Computed values

1. Mg2HfO4(001) (P4122, No. 91): r2SCAN+rVV10 surface energy γ 1.57 J/m^2
2. Ir2In2Sn(001) (Pcca, No. 54): DFT-r2SCAN (remark: perhaps lowered by a distortion) surface energy γ 1.55 J/m^2
3. Ni2CuSi(331) (Fm-3m, No. 225), non-spin-polarized: DFT-r2SCAN surface energy γ 1.89 J/m^2
4. Cs6Pb5GaBr18(01-1) (P-1, No. 2): r2SCAN+rVV10 (remark: perhaps lowered by a distortion) surface energy γ 0.23 J/m^2
5. Sc3Ni (Pnma), (021) surface, no spin: DFT-r2SCAN surface energy γ 1.48 J/m^2
6. Ni6IrSb(331) (Fm-3m, No. 225): DFT-r2SCAN surface energy γ 1.84 J/m^2
7. Rh2Bi(0001) (P63/mmc, No. 194): r2SCAN+rVV10 surface energy γ 1.24 J/m^2
8. CsNdIr4Si4(001) (P4/mmm, No. 123): DFT-r2SCAN surface energy γ 0.35 J/m^2
9. Ba9Sn11O30(120) (P1, No. 1): DFT-r2SCAN (remark: may be polar) surface energy γ 1.14 J/m^2
10. ordered Mg0.5Cd0.5S(210) (Pna21, No. 33): r2SCAN+rVV10 surface energy γ 0.64 J/m^2
11. Mg2SnSiP4 (Pc), (210) surface: r2SCAN+rVV10 surface energy γ 0.87 J/m^2
12. (COS)(CO2)7(11-4) (P21, No. 4): r2SCAN+rVV10 surface energy γ 0.12 J/m^2
13. RhCuAs(101) (Pnma, No. 62): DFT-r2SCAN surface energy γ 0.98 J/m^2
14. BeZnGe2As4(112) (P-42c, No. 112): DFT-r2SCAN surface energy γ 0.93 J/m^2
15. Lu2ReRu3(21-30) (P63/mmc, No. 194): DFT-r2SCAN surface energy γ 2.36 J/m^2
16. AcNi2As2(201) (P21/m, No. 11), non-spin-polarized: DFT-r2SCAN (remark: perhaps lowered by a distortion) surface energy γ 1.00 J/m^2